Task: estimate the PBEsol on HSE06 geometries result for a C interstitial defect complexed with a substitutional Al atom in diamond cubic Si (Fd-3m) (charge 0, spin 1/2, about C2v symmetry, nucleus: Si with 4 Si at 2.36 to 2.37 Å, 4.95 Å from the atom with the most spin, mean of 4 alike).
Answer: net spin within the atom's Voronoi cell 0.003 electrons